| Formula | System | Functional | Remark | Specific resistance added to the clean boundary's [fΩ m²] | Specific resistance [fΩ m²] | Mean electron reflection probability [%] | Landauer conductance per area [×10¹⁵ S/m²] |
|---|---|---|---|---|---|---|---|
| Zn on the Ni site at the Σ3 (111)[1-10] symmetric tilt grain boundary of CsCl-type NiAl | 1.76 at/nm² of solute | PBEsol + Landauer transport | the same calculation in r2SCAN missed its lab check on pure metals' clean boundaries; may not be converged | 0.038 | 0.717 | 43.7 | 0.6099 |
| Sc solute at the bcc Mo Σ13 (510)[001] STGB | replacing Mo, 1.32 solute atoms per nm² | LAK + Landauer transport | the same calculation in r2SCAN missed its lab check on pure metals' clean boundaries; may not be converged | 0.163 | 0.788 | 48.4 | 0.6147 |
| Ag at the Σ3(111)[1-10] symmetric tilt CTB of fcc Rh | replacing Rh, 3.2 solute atoms per nm² | LAK + Landauer transport | the same calculation in r2SCAN missed its lab check on pure metals' clean boundaries; may not be converged | 0.129 | 0.196 | 30.5 | 1.555 |
| F at the Σ3 (111) symmetric tilt boundary about [1-10] in bcc W | interstitial site, solute coverage 5.75 atoms/nm² | PBEsol + spin-orbit coupling + Landauer transport | the same calculation in r2SCAN missed its lab check on pure metals' clean boundaries; the solute changed the boundary's structure; may not be converged | 0.41 | 1.85 | 59.5 | 0.3210 |
| O at the Σ = 9 (221)[1-10] symmetric tilt grain boundary in fcc Ir | replacing Ir, 2.25 solute atoms per nm² | PBEsol + spin-orbit coupling + Landauer transport | the same calculation in r2SCAN missed its lab check on pure metals' clean boundaries; may not be converged | 0.063 | 0.735 | 57.9 | 0.7879 |
| P at the Σ11 [1-10] symmetric tilt grain boundary with (332) boundary plane in fcc Cu | replacing Cu, 3.34 solute atoms per nm² | PBEsol + Landauer transport | the same calculation in r2SCAN missed its lab check on pure metals' clean boundaries; may not be converged | 0.174 | 0.356 | 28.6 | 0.8020 |
| Zn-doped (11-21)[1-100] symmetric tilt grain boundary in hcp Ru | replacing Ru, 2.39 solute atoms per nm² | LAK + Landauer transport | the same calculation in r2SCAN missed its lab check on pure metals' clean boundaries; may not be converged | 0.121 | 0.519 | 44.9 | 0.8658 |
| Zn-for-Cu substitution at the (211) twin boundary in θ-CuAl2 | 1.36 at/nm² of solute | PBEsol + Landauer transport | the same calculation in r2SCAN missed its lab check on pure metals' clean boundaries; may include another fault beside the boundary; may not be converged | 0.012 | 0.879 | 46.4 | 0.5285 |
| Ta on the Al site at the Σ3 (111)[1-10] symmetric tilt grain boundary of CsCl-type RuAl | 1.62 at/nm² of solute | r²SCAN + Landauer transport | this method missed its lab check on pure metals' clean boundaries; the solute hardly binds there; the solute's site lies off the boundary plane; may not be converged | -0.11 | 1.40 | 66.0 | 0.4719 |
| Zn at the Σ11 [1-10] symmetric tilt grain boundary with (113) boundary plane in fcc Al | replacing Al, 2.52 solute atoms per nm² | r²SCAN + Landauer transport | this method missed its lab check on pure metals' clean boundaries; may not be converged | 0.024 | 0.371 | 34.8 | 0.9381 |
| Mg substituting for Al at the Σ5 (310)[001] symmetric tilt grain boundary in L12 Al3Sc | 1.89 solute atoms per nm² | LAK + Landauer transport | the same calculation in r2SCAN missed its lab check on pure metals' clean boundaries; may not be converged | 0.010 | 1.82 | 51.2 | 0.2818 |
| Cu substituting for Co at the Σ9 (221)[1-10] symmetric tilt grain boundary in fluorite CoSi2 | 2.36 solute atoms per nm² | r²SCAN + Landauer transport | this method missed its lab check on pure metals' clean boundaries; may not be converged | 0.070 | 2.05 | 62.4 | 0.3049 |